DFT results

Cd2HgTe3 [P-4m2]; DFT (PBEsol); lowest ω_opt(Γ) (< 0 if imaginary): 20.83 cm⁻¹; κl,avg (300 K): 1.720 W/(m·K); lattice thermal conductivity perpendicular to the c axis at 300 K: 1.843 W/(m·K); lattice thermal conductivity parallel to c (300 K): 1.473 W/(m·K); mean κ_lat of the monoisotopic crystal at T = 300 K: 1.729 W/(m·K)
CsSrH₂F [P4/mmm, No. 123], at a pressure of 1 GPa; DFT (PBEsol); lowest ω_opt(Γ) (< 0 if imaginary): 40.88 cm⁻¹; mean high-frequency relative permittivity: 3.096; isotropically averaged refractive index n(λ → ∞): 1.760; birefringence (ne − no): -0.011
Ga₃BP₄ [P4̄m2, No. 115]; GFN1-xTB (tight binding); lowest ω_opt(Γ) (< 0 if imaginary): 74.09 cm⁻¹
gold boride Au₂B [Pnnm, No. 58]; DFT (r2SCAN); lowest ω_opt(Γ) (< 0 if imaginary): -29.90 cm⁻¹
rubidium sodium aluminum silicide RbNaAl₂Si₂ [P4mm, No. 99]; PET-OMat-S (machine-learned potential); lowest ω_opt(Γ) (< 0 if imaginary): 66.28 cm⁻¹
AlFBrI [R3m, No. 160], in the unit cell of ScFBrI; SevenNet-l3i5+D3(BJ) (machine-learned potential); lowest ω_opt(Γ) (< 0 if imaginary): -226.7 cm⁻¹
intermetallic IrAg₂CuAl₄ [P3m1, No. 156], -0.8% [112̄0] uniaxial strain; DFT (r2SCAN); lowest ω_opt(Γ) (< 0 if imaginary): 43.50 cm⁻¹
SrSnN2O8 [C2/m]; DFT (PBEsol); lowest ω_opt(Γ) (< 0 if imaginary): -116.4 cm⁻¹; mean high-frequency relative permittivity: 3.487; isotropically averaged refractive index n(λ → ∞): 1.867
silver tin gallium fluoride AgSnGaF₆ [P312, No. 149], in the unit cell of NaSnGaF₆; DFT (PBEsol); lowest ω_opt(Γ) (< 0 if imaginary): -65.98 cm⁻¹; mean high-frequency relative permittivity: 3.257; isotropically averaged refractive index n(λ → ∞): 1.805; birefringence (ne − no): 0.000
NiRhAl2 [R3m]; DFT (r2SCAN); lowest ω_opt(Γ) (< 0 if imaginary): 88.22 cm⁻¹
F [R-3m], at 1 GPa; vdW-DF-cx; lowest ω_opt(Γ) (< 0 if imaginary): 22.65 cm⁻¹
BaCaZnBi2 [Cmc21], +1% biaxial strain in the (001) plane; PET-OMAD-S+D3(BJ) (machine-learned potential); lowest ω_opt(Γ) (< 0 if imaginary): 39.76 cm⁻¹